DFT results

At the DFT (PBE) level, hydrogen at 130 °C in palladium with 1000 vacancies per million lattice sites shows a migration barrier of 0.251 eV and a trap's binding energy of 0.150 eV.